DFT results

PBEsol predicts that the (100) face of Sc₃Pd₂ in P4/mbm, tetragonal (3.6 Å thick film) has a D(E) averaged from about 0.2 eV below to about 0.2 eV above EF of 1.166 states/eV per atom.

optB88-vdW gives LaRh₃Ga₂ in P6/mmm, hexagonal a D(E) averaged from about 0.4 eV below to about 0.4 eV above EF of 0.491 states/eV per atom.

vdW-DF-C09 predicts that neutral interstitial copper in CuAsSe in Pnma, orthorhombic (calculated in a cell of 24 atoms) has a D(E) averaged from about 0.4 eV below to about 0.4 eV above EF of 0.186 states/eV per atom.

HISS predicts that Mg₃LuSc₂N₃O₃ in C2/m, monoclinic has a directionally averaged hole effective mass (harmonic mean) of 0.361 m0, a G_Hill of 148.5 GPa, a modulus of elasticity (Hill average) of 353.7 GPa, a Γ-point frequency of the computational cell's topmost phonon branch of 669.1 cm⁻¹, a mixing energy relative to MgScNO and MgLuNO in the P4/mmm structure of 10.36 meV per atom and a Poisson's ratio (Hill) of 0.191.